| formula | space group | system | method | remark | formation energy per atom [eV per atom] | experiment |
|---|---|---|---|---|---|---|
| ordered InSe0.5S0.5 | Pm | isolated sheet, 1 layer thick | PBE+D3 | doubtful: it includes the strain energy of another functional's geometry | -0.52 | - |
| chromic bromide (CrBr3) | - | isolated sheet | SevenNet-l3i5 (machine-learned potential) | - | -0.92 | - |
| epsilon-gallium monotelluride | - | - | PET-OMat-S+D3(BJ) (machine-learned potential) | - | -0.31 | GaTe (C2/m): formation enthalpy = -78 kJ/mol (298 K, calorimetry) |
| A15 trivanadium silicide | Pm-3n | - | DFT-PBEsol | - | -0.52 | formation enthalpy = -0.4 eV/atom (298 K) |
| ordered AlP0.25Sb0.75 | Cm | - | PBE+D3 | - | -0.23 | - |
| ordered Na0.5Li0.5H2OCl | Cmcm | - | DFT-PBE | - | -1.35 | - |
| Hg2ZnK3Sb3 | R32 | - | revPBE+D3(BJ) | - | -0.29 | - |
| Pd2W3GeSi3 | Fmm2 | - | DFT-PBE | - | 0.09 | - |
| BaCaHf2O6 | I-42m | - | DFT-PBE | - | -3.29 | - |
| ordered Mg0.5Zn0.5Ge0.5Si0.5O3 | R3 | - | PBE+D3(BJ) | - | -2.17 | - |
| ordered Cd0.8Hg0.2Te | Imm2 | - | DFT (r2SCAN) | doubtful: it includes the strain energy of another functional's geometry | -0.49 | - |
| 3R-MoTe2 | R3m | sheet, 1 layer | DFT (LDA) | doubtful: it includes the strain energy of another functional's geometry | -0.15 | - |